Formula; Symmetry; Case; Method; Remark; Result
SiGe; No. 187; under uniaxial strain of +0.8% in the [11-20] direction; Tersoff (force field); -; "energy relative to the unstrained structure 0.606 meV per atom; uniaxial stress (+ tensile, − compressive) 1.143 GPa"
bismuth(III) sulfide; -; 2D slab, in-plane εxx = εyy = +2.4%; rSCAN; -; "energy relative to the unstrained structure 9.273 meV per atom; average in-plane stress (tensile positive) 2.197 N/m"
cesium hexaiodostannate; No. 225; biaxial ε∥ = -0.5%, (110) plane; r2SCAN+D3(BJ)-ATM; -; "energy relative to the unstrained structure 0.183 meV per atom; ⟨σ∥⟩ (tension positive) -0.130 GPa"
boron nitride; No. 216; biaxial ε∥ = +3%, (111) plane; GFN1-xTB (tight binding); -; "energy relative to the unstrained structure 32.12 meV per atom; ⟨σ∥⟩ (tension positive) 27.37 GPa"
SnMgSTe; R3m; -1.5% biaxial strain in the (0001) plane, other dimensions held; rev-vdW-DF2; -; "energy relative to the unstrained structure 4.347 meV per atom; ⟨σ∥⟩ (tension positive) -1.835 GPa"
calcium carbonate; No. 62; under uniaxial strain of +2% in the [001] direction; DFT-PBE; -; "energy relative to the unstrained structure 0.556 meV per atom; uniaxial stress (+ tensile, − compressive) 0.834 GPa"
Zn5SeTe4; Imm2; +1.5% biaxial strain in the (001) plane; PET-OMat-S+D3(BJ) (machine-learned potential); -; "energy relative to the unstrained structure 2.134 meV per atom; ⟨σ∥⟩ (tension positive) 0.832 GPa"
CuZr; No. 8; +2% (100) biaxial strain, out-of-plane dimension fixed; EAM (force field); doubtful: it relaxed to a cell whose proportions differ from the given one's by over 8%; "energy relative to the unstrained structure 11.18 meV per atom; ⟨σ∥⟩ (tension positive) 4.881 GPa"
MoSSe; No. 156; biaxial ε∥ = +3%, (0001) plane; GFN1-xTB (tight binding); doubtful: it relaxed to a cell whose proportions differ from the given one's by over 8%; "energy relative to the unstrained structure 17.24 meV per atom; ⟨σ∥⟩ (tension positive) 4.615 GPa"
Fe2GaSb; P21; -2.4% biaxial strain in the (001) plane; SevenNet-0 (machine-learned potential); -; "energy relative to the unstrained structure 7.663 meV per atom; ⟨σ∥⟩ (tension positive) -3.816 GPa"
K2AgVSe4; No. 70; biaxial ε∥ = -2%, (001) plane; SevenNet-0 (machine-learned potential); -; "energy relative to the unstrained structure 2.358 meV per atom; ⟨σ∥⟩ (tension positive) -0.647 GPa"
CuSb2GaTe5; P3m1; +1.2% biaxial strain in the (0001) plane; PBE+D3(BJ); doubtful; energy relative to the unstrained structure 1.645 meV per atom
antiperovskite La3AlC; -; biaxial ε∥ = +3%, (001) plane; PET-MAD-S 1.6 (machine-learned potential); -; "energy relative to the unstrained structure 20.53 meV per atom; ⟨σ∥⟩ (tension positive) 3.715 GPa"
GeSi3; No. 42; biaxial ε∥ = -1%, (100) plane; PET-MAD-S 1.6 (machine-learned potential); -; "energy relative to the unstrained structure 2.149 meV per atom; ⟨σ∥⟩ (tension positive) -1.573 GPa"
C; Fd-3m; +1.5% uniaxial strain along [001]; PET-MAD-S 1.6 (machine-learned potential); -; "energy relative to the unstrained structure 3.890 meV per atom; uniaxial stress (+ tensile, − compressive) 14.67 GPa"
AgIn; No. 6; biaxial ε∥ = -0.8%, (001) plane; SevenNet-l3i5 (machine-learned potential); -; "energy relative to the unstrained structure 0.304 meV per atom; ⟨σ∥⟩ (tension positive) -0.281 GPa"
wurtzite ZnSe; P63mc; +1% biaxial strain in the (0001) plane; DFT-PBE; -; "energy relative to the unstrained structure 1.080 meV per atom; ⟨σ∥⟩ (tension positive) 1.139 GPa"
MnFeNi2; No. 47; biaxial ε∥ = +0.75%, (010) plane; MACE-MPA-0 (machine-learned potential); -; "energy relative to the unstrained structure 0.813 meV per atom; ⟨σ∥⟩ (tension positive) 1.456 GPa"
α-tellurium dioxide; -; biaxial ε∥ = +3%, (100) plane; PET-OMAD-S (machine-learned potential); -; "energy relative to the unstrained structure 6.587 meV per atom; ⟨σ∥⟩ (tension positive) 2.335 GPa"
La3FeAl2O9; No. 123; biaxial ε∥ = -2%, (001) plane; MACE-MPA-0 (machine-learned potential); -; "energy relative to the unstrained structure 10.43 meV per atom; ⟨σ∥⟩ (tension positive) -7.564 GPa"
W5Ge3Si7; No. 42; uniaxial [100] strain of +2%, laterally clamped; PET-MAD-S 1.6 (machine-learned potential); -; "energy relative to the unstrained structure 6.983 meV per atom; uniaxial stress (+ tensile, − compressive) 7.995 GPa"
monoclinic titanium monoxide; No. 12; biaxial ε∥ = -2%, (001) plane; PET-MAD-S 1.6 (machine-learned potential); -; "energy relative to the unstrained structure 11.55 meV per atom; ⟨σ∥⟩ (tension positive) -8.948 GPa"
Ba2SrSi6; No. 164; +1.5% (10-10) biaxial strain, out-of-plane dimension fixed; PET-OMAD-S (machine-learned potential); -; "energy relative to the unstrained structure 3.809 meV per atom; ⟨σ∥⟩ (tension positive) 1.694 GPa"
Ir2PtNiSi4; No. 6; biaxial ε∥ = -0.8%, (100) plane; PET-OMAD-S (machine-learned potential); -; "energy relative to the unstrained structure 1.866 meV per atom; ⟨σ∥⟩ (tension positive) -2.664 GPa"